Calculated properties

Calculations on a neutral silicon antisite on the germanium site (Si_Ge) in Sc₃Ni₄Ge₂Si₂ (Immm) (33-atom supercell, referenced to the pure elements) with PET-OMat-S (machine-learned potential) yield a formation energy E_f of -0.11 eV.
With PET-OMat-S+D3(BJ) (machine-learned potential), we obtain for a neutral B-on-S antisite (site 3 of 6) in Ag9BS6 (P1) (32-atom cell, from the pure elements) a formation energy E_f of 2.71 eV.
Calculations on a neutral arsenic antisite on the indium site (As_In) (site 3 of 3) in In₇AlAs₈ (I4̄m2) (32-atom supercell, referenced to the pure elements) with WC (remark: doubtful: it includes the strain energy of another functional's geometry) yield a formation energy E_f of 1.62 eV.
Calculations on a neutral vacant selenium site (Va_Se) (site 5 of 7) in Zn₈SSe₇ (R3m) (48-atom supercell, referenced to the pure elements) with r2SCAN+D3(BJ)-ATM yield a formation energy E_f of 3.89 eV.
With MACE-MPA-0 (machine-learned potential), we obtain for a neutral platinum antisite on the cobalt site (Pt_Co) in CoPt₂Ni₂ (I4mm) (25-atom supercell, referenced to the pure elements) a formation energy E_f of -0.08 eV.
With OFR2, we obtain for a neutral Ta vacancy in CaTaPd6 (P4/mmm) (32-atom cell, from the pure elements) (remark: doubtful: it includes the strain energy of another functional's geometry) a formation energy E_f of 3.90 eV.
With GGA-PBEsol, we obtain for a neutral aluminum antisite on the yttrium site (Al_Y) (next to 1 Al and 7 Zn) in Y₆Zn₅Al (Cmmm) (36-atom supercell, referenced to the pure elements) a formation energy E_f of 0.59 eV.
Calculations on a neutral vacant indium site (Va_In) in B2 YIn (Pm3̄m) (32-site supercell, μ_Y at the Y-rich limit) with GGA-PBEsol yield a formation energy E_f of 0.36 eV.
Calculations on a neutral vacant hafnium site (Va_Hf) (site 1 of 2) in Hf₂ZrTiS₈ (P3m1) (36-atom supercell, referenced to the pure elements) with r2SCAN-L (remark: doubtful: it includes the strain energy of another functional's geometry) yield a formation energy E_f of 7.64 eV.
With optPBE-vdW, we obtain for a neutral vacant tungsten site (Va_W) (site 5 of 5) in W₅MoN₆ (P3m1) (48-atom supercell, referenced to the pure elements) (remark: doubtful: it includes the strain energy of another functional's geometry) a formation energy E_f of 1.26 eV.
With BLYP, we obtain for a neutral vacant nickel site (Va_Ni) in LiScNiSi (F4̄3m) (32-atom supercell, referenced to the pure elements) (remark: doubtful: it includes the strain energy of another functional's geometry) a formation energy E_f of 1.78 eV.
Calculations on the neutral argon interstitial (Arᵢ) in MgH₄O₂Br₂ (C2/m) (27-atom supercell, referenced to the pure elements) with r²SCAN (remark: doubtful: it includes the strain energy of another functional's geometry) yield a formation energy E_f of 0.82 eV.